Task: estimate the r²SCAN+rVV10 result for rhombohedral Ag3 Cl8 Hg1 K3 in R-3m.
Answer: 3p orbital population per K atom (occupied states) 6.0, band center ε_3p − E_VBM of occupied K states -12.42 eV, 4d orbital population per Ag atom (occupied states) 9.9, band center ε_4d − E_VBM of occupied Ag states -1.43 eV, 5d orbital population per Hg atom (occupied states) 10 and band center ε_5d − E_VBM of occupied Hg states -5.86 eV

Q: What does DFT-r2SCAN give for trigonal C2 S2 Y1 Zr3 in P3m1?
A: The 4d orbital population per Y atom (occupied states) is 2.0, the 4d orbital population per Zr atom (occupied states) is 2.9, the EF-referenced center of mass of the occupied Zr 4d partial DOS is -3.44 eV, the 2p orbital population per C atom (occupied states) is 3.3, the EF-referenced center of mass of the occupied C 2p partial DOS is -2.97 eV and the 3p orbital population per S atom (occupied states) is 4.7.

Task: estimate the DFT-r2SCAN result for tetragonal Ga4 Ni1 Zn1 in P4/mcc.
Answer: 3d orbital population per Ni atom (occupied states) 8.9, EF-referenced center of mass of the occupied Ni 3d partial DOS -2.43 eV, 3d orbital population per Zn atom (occupied states) 9.9, EF-referenced center of mass of the occupied Zn 3d partial DOS -7.96 eV, 4s orbital population per Ga atom (occupied states) 1.2 and EF-referenced center of mass of the occupied Ga 4s partial DOS -5.91 eV

Q: What does DFT-r2SCAN give for Ra3SrSn2O6 in P-3m1?
A: The 5s orbital population per Sn atom (occupied states) is 1.3, the band center ε_5s − E_VBM of occupied Sn states is -4.73 eV, the 5p orbital population per Sn atom (occupied states) is 1.6, the band center ε_5p − E_VBM of occupied Sn states is -2.46 eV, the 2p orbital population per O atom (occupied states) is 5.2 and the band center ε_2p − E_VBM of occupied O states is -2.20 eV.

Q: What does r²SCAN+U+rVV10 give for triclinic Cl8 Cr1 Tl2 U1 in P-1?
A: The 6s orbital population per Tl atom (occupied states) is 2.0, the band center ε_6s − E_VBM of occupied Tl states is -3.92 eV, the 6p orbital population per Tl atom (occupied states) is 0.7, the 3d orbital population per Cr atom (occupied states) is 4.6, the band center ε_3d − E_VBM of occupied Cr states is -1.59 eV and the 6d orbital population per U atom (occupied states) is 2.1.

Q: What does DFT-r2SCAN give for monoclinic Ag1 Cs1 N2 O6 in C2/m?
A: The 2p orbital population per O atom (occupied states) is 4.5 and the band center ε_2p − E_VBM of occupied O states is -3.79 eV.

Q: What does DFT-r2SCAN give for hexagonal Pd1 Te2 Zr6 in P-62m?
A: The 5p orbital population per Te atom (occupied states) is 4.2 and the EF-referenced center of mass of the occupied Te 5p partial DOS is -5.15 eV.

Q: What does DFT-r2SCAN give for orthorhombic Ba1 Li1 Tl4 in Cmcm?
A: The 5p orbital population per Ba atom (occupied states) is 5.9, the EF-referenced center of mass of the occupied Ba 5p partial DOS is -14.07 eV, the 6s orbital population per Tl atom (occupied states) is 1.5, the EF-referenced center of mass of the occupied Tl 6s partial DOS is -6.09 eV, the 6p orbital population per Tl atom (occupied states) is 2.0 and the EF-referenced center of mass of the occupied Tl 6p partial DOS is -2.11 eV.

Task: estimate the r²SCAN+rVV10 result for trigonal Cl6 Na1 Sr1 Tm1 in P-31c.
Answer: 5d orbital population per Tm atom (occupied states) 1.7, 3p orbital population per Cl atom (occupied states) 5.6 and band center ε_3p − E_VBM of occupied Cl states -1.25 eV

Q: What does DFT-r2SCAN give for Ti6RhSn2 in P-62m?
A: The 5p orbital population per Sn atom (occupied states) is 3.2 and the EF-referenced center of mass of the occupied Sn 5p partial DOS is -3.08 eV.

Task: estimate the DFT-r2SCAN result for orthorhombic Ga1 Nb2 Ni3 in Fmmm.
Answer: 4p orbital population per Ga atom (occupied states) 2.5 and EF-referenced center of mass of the occupied Ga 4p partial DOS -3.47 eV

Task: estimate the DFT-r2SCAN result for rhombohedral B2 Cs1 H8 Rb1 in R-3m.
Answer: 5p orbital population per Cs atom (occupied states) 6.0, band center ε_5p − E_VBM of occupied Cs states -5.50 eV, 4p orbital population per Rb atom (occupied states) 6.0, band center ε_4p − E_VBM of occupied Rb states -8.10 eV, 2p orbital population per B atom (occupied states) 2.9 and band center ε_2p − E_VBM of occupied B states -0.37 eV

Q: What does DFT-r2SCAN give for monoclinic C4 Sc5 Ta1 in C2/m?
A: The 3d orbital population per Sc atom (occupied states) is 1.7, the EF-referenced center of mass of the occupied Sc 3d partial DOS is -1.96 eV, the 5d orbital population per Ta atom (occupied states) is 3.6, the 2p orbital population per C atom (occupied states) is 3.5 and the EF-referenced center of mass of the occupied C 2p partial DOS is -2.45 eV.

Task: estimate the DFT-r2SCAN result for tetragonal Al2 Mg1 Y1 in P4/mmm.
Answer: 4d orbital population per Y atom (occupied states) 2.7, EF-referenced center of mass of the occupied Y 4d partial DOS -1.83 eV, 3p orbital population per Al atom (occupied states) 2.4 and EF-referenced center of mass of the occupied Al 3p partial DOS -2.34 eV

Q: What does r²SCAN+rVV10 give for orthorhombic O1 Si1 Sr3 in Pnma?
A: The 3p orbital population per Si atom (occupied states) is 4.4, the band center ε_3p − E_VBM of occupied Si states is -1.08 eV, the 2p orbital population per O atom (occupied states) is 5.4 and the band center ε_2p − E_VBM of occupied O states is -4.15 eV.

Task: estimate the DFT-r2SCAN result for monoclinic Al7 Ir4 Mg3 in C2/m.
Answer: 5d orbital population per Ir atom (occupied states) 8.4, EF-referenced center of mass of the occupied Ir 5d partial DOS -3.13 eV, 3p orbital population per Al atom (occupied states) 2.3 and EF-referenced center of mass of the occupied Al 3p partial DOS -3.78 eV